DFT results

Si (silicon), substitutional Bi paired with substitutional S, charge state 0, Cs symmetry, close to C3v by r2SCAN → mean S–Si distance over 3 neighbors of the defect S atom in a 64-site cell with one k-point 2.314 Å, total spin magnetic moment 1 μ_B
4H-SiC (P63mc), S on C's site next to vanadium (V, which isn't a vacancy) on Si's site, 4H polytype, charge +1, C3v symmetry by r2SCAN → average distance between the defect S atom and 3 neighboring Si atoms 2.176 Å, total spin magnetic moment 2 μ_B